With r2SCAN, we obtain for SrCdGe2O6 in R3 an electronic permittivity by r2SCAN of 3.94.
Calculations on Fr2HfCl6 (francium hafnium chloride) in Fm-3m with r2SCAN yield an electronic permittivity by r2SCAN of 2.76.
With r2SCAN, we obtain for Au2BrCl in Pmma an electronic permittivity by r2SCAN of 5.41.
Calculations on Cs2BaCeO4 in C2/m with r2SCAN yield an electronic permittivity by r2SCAN of 3.96.
With r2SCAN, we obtain for BaH2TeO2F4 in Pmn21 an electronic permittivity by r2SCAN of 2.68.
Calculations on RaSn(BO3)2 in R-3 with r2SCAN yield an electronic permittivity by r2SCAN of 3.06.
Calculations on Rb2LiPS4 in C2/c with r2SCAN yield an electronic permittivity by r2SCAN of 3.19.
With r2SCAN, we obtain for Ba2MgUO6 (barium magnesium uranium oxide) in Fm-3m an electronic permittivity by r2SCAN of 4.07.
Calculations on Cs2CaSiO4 in I-4 with r2SCAN yield an electronic permittivity by r2SCAN of 2.92.
Calculations on TlBiSCl2 in Pnma with r2SCAN yield an electronic permittivity by r2SCAN of 5.66.
Calculations on LiGeBS4 in I-4 with r2SCAN yield an electronic permittivity by r2SCAN of 5.57.
With r2SCAN, we obtain for KHCl2 in Pnnm an electronic permittivity by r2SCAN of 2.20.
Calculations on cubic perovskite LiBaF3 with r2SCAN yield an electronic permittivity by r2SCAN of 2.49.
Calculations on CsPaO3 (cesium protactinium oxide) in Pm-3m with r2SCAN yield an electronic permittivity by r2SCAN of 4.59.
Calculations on ThCdAsN in P4/nmm with r2SCAN yield an electronic permittivity by r2SCAN of 11.80.
Calculations on NaSbIF3 in P-1 with r2SCAN yield an electronic permittivity by r2SCAN of 3.67.
Calculations on RbLuO2 in R-3m with r2SCAN yield an electronic permittivity by r2SCAN of 3.54.
Calculations on TlAgTe (thallium silver telluride) in Pnma with r2SCAN yield an electronic permittivity by r2SCAN of 14.74.
Calculations on Li5H4F in R3m with r2SCAN yield an electronic permittivity by r2SCAN of 2.73.
Calculations on CdGaSbS4 in I-4 with r2SCAN yield an electronic permittivity by r2SCAN of 9.57.
Calculations on rhombohedral LaOF with r2SCAN yield an electronic permittivity by r2SCAN of 3.41.
Calculations on normal spinel Mg2TiO4 with r2SCAN yield an electronic permittivity by r2SCAN of 3.56.
With r2SCAN, we obtain for Sr3(BO3)2 in R-3c an electronic permittivity by r2SCAN of 2.94.
Calculations on Pb3LaO4Cl in I4mm with r2SCAN yield an electronic permittivity by r2SCAN of 5.24.